Simulation summary

alpha-GeSe (Pnma) was studied in DFT-r2SCAN, where its magnetic moment per atom equals 0.00 μB/atom.